Computed values

## orthorhombic Bi1 Cs1 Hg1 Te3 (Cmcm)
r2SCAN+rVV10 results
K_0: 22 GPa

## rhombohedral As4 S2 Se1 (R-3m)
r2SCAN+D4 results
K_0: 33 GPa

## rhombohedral ordered Hf0.5Zr0.5N (R-3m)
PBEsol results
K_0: 276 GPa

## monoclinic O4 Pd1 Sb1 (P21/c)
r2SCAN results
K_0: 186 GPa

## cubic Ge1 Sb4 Se8 (F-43m)
r2SCAN+rVV10 results
K_0: 36 GPa

## monoclinic Pd3 Te4 (C2/m)
r2SCAN results
K_0: 78 GPa

## rhombohedral Hf3 O1 Zr1 (R-3)
r2SCAN results
K_0: 141 GPa

## rhombohedral C3 Hf2 Ta2 (R-3m)
r2SCAN results
K_0: 256 GPa